Simulation summary

formula & space group & system & functional & remark & defect formation enthalpy ΔHf [eV] \\
\hline
Au8Ga2Sb & P-1 & neutral Ga-on-Au antisite (8-fold site), 33-atom cell, from the pure elements & DFT-PBEsol & - & 0.3 \\
LaYSc₂O₆ & Pmn2₁, No. 31 & neutral V(O) (site 4 of 4), pure-element reservoirs, 40-atom supercell & r²SCAN+D3(BJ) & - & 7.1 \\
Ga₂Se₃ & I4₁md, No. 109 & neutral Se(Ga), 40-atom simulation cell, Ga-rich chemical potentials & SOGGA & doubtful: it includes the strain energy of another functional's geometry & 3.7 \\
Si₆C₅Ge & C222, No. 21 & neutral V(Si) (3-fold site), pure-element reservoirs, 48-atom supercell & r²SCAN+D3(BJ) & doubtful: the cell isn't fully relaxed & 1.4 \\